## amorphous oxide of Ga and Zn in the atomic ratio 1:2, Ga atom (neighbours O at 1.87, 1.90, 2.04 and 2.04 Å; H at 1.66 Å; nearest metal Zn at 2.96 Å; 1.66 Å from the defect) at interstitial H (charge -1; as H on metal; nearest metals Ga at 1.7 Å, Zn at 1.7 Å, Ga at 2.6 Å, Zn at 2.9 Å and Zn at 3.3 Å)
DFT-r2SCAN results
remark: such values missed their lab check; a learned potential made the glass; usually not the lowest form at this charge
quadrupole coupling C_Q of ⁷¹Ga: -7.1 MHz
field-gradient asymmetry η: 0.60

## regular aluminum–oxygen bond near the interface of Al2O3 on As-terminated In0.5Ga0.5As(001), 1.0 Å into the amorphous Al2O3 from interface 1, the upper As-terminated (001) face of In0.5Ga0.5As against Al2O3, total charge 0, reaction: Al-O + NH3 → Al-NH2 + H-O
r2SCAN + harmonic transition-state theory results
remark: one path at one site in one model; the bonds that change differ from those named; an end point may not be fully relaxed; only H's modes are counted; no tunnelling; not checked against measurements
kinetic isotope effect on the forward rate, hydrogen over deuterium (at 125 °C): 3.6
kinetic isotope effect on the forward rate, hydrogen over deuterium (at 400 °C): 2.3

## a single Mg adatom at a close-packed step of Pt(100)
transition-state theory on RPBE with r2SCAN+rVV10's prefactor results
remark: the same calculation in r2SCAN+rVV10 missed its lab check on barriers
rate per path of descending the step by a hop (25 °C): 0.057 s⁻¹
rate per path of descending the step by a hop (100 °C): 37 s⁻¹
rate per path of descending the step by a hop (250 °C): 59000 s⁻¹
rate per path of descending the step by a hop (400 °C): 3.6e+06 s⁻¹

## dissociation of adsorbed Al(CH3)2Cl into adsorbed Al(CH3)Cl and CH3 on the Al/Ni-terminated NiAl(110) surface already bearing 7.5 CH3 per nm², in-plane cell area 0.94 nm²
harmonic transition-state theory on optB88-vdW//rev-vdW-DF2 results
remark: the same calculation in rev-vdW-DF2 missed its lab check on clean surfaces' barriers; the layer has a lower arrangement that the search missed; the barrier may be far too high, as the path may not begin at the reactant's lowest pose; the saddle has no imaginary mode on a rigid slab; the layer rearranges into a higher form than its reference, and a lower one may exist; may be too fast, as any rise to the separated fragments isn't counted
log10 of the reaction probability per collision from the gas (300 °C, if the layer doesn't block it): -12.3

## reaction AlH(CH3)2* → AlH(CH3)* + CH3* on Al-terminated θ-CuAl2(001) precovered with 1.1 iPr-amd per nm², 1.83 nm² cell, iPr-amd: N,N'-diisopropylacetamidinate
r2SCAN+rVV10//rev-vdW-DF2 results
remark: the same calculation in rev-vdW-DF2 missed its lab check on clean surfaces' barriers
activation barrier from the adsorbed reactant: 0.17 eV
reverse activation barrier from the separately adsorbed products: 0.15 eV
energy of the transition state relative to the gas-phase reactant: -1.57 eV

## β-Si3N4 in P63/m, Rh on Si's site, charge 0, spin 1/2, about Cs symmetry, nucleus: Si with 4 N at 1.71 to 1.75 Å, 2.96 Å from the atom with the most spin, mean of 2 alike
DFT-HSE06 results
remark: the isotropic part lacks core polarization
principal ²⁹Si hyperfine value (smallest in size): -6.49 MHz
principal ²⁹Si hyperfine value (middle in size): -6.71 MHz
principal ²⁹Si hyperfine value (largest in size): -9.31 MHz

## oxygen vacancy in amorphous Ga–Zn–O (Ga:Zn = 1:1), simulation cell of 162 atoms, sample ID 4
DD-PBE0 + transition-state theory with r2SCAN prefactors results
remark: a learned potential made the glass; not checked against measurements; corrected for the glass's own relaxation
log10 of the defect's diffusivity in cm²/s (charge +2, at 100 °C): -26.7

## NiCl2 adsorbed on Ni-terminated δ-Ni2Si(100) (axes b < a < c) precovered with 7.6 CH3 per nm², 1.05 nm² cell
r2SCAN+rVV10//rev-vdW-DF2 results
remark: the same calculation in rev-vdW-DF2 missed its lab check on clean surfaces; the search may have missed a lower arrangement of the layer
adsorption energy (negative if bound): -1.33 eV
change in adsorption energy from the clean surface (positive if weaker): 2.37 eV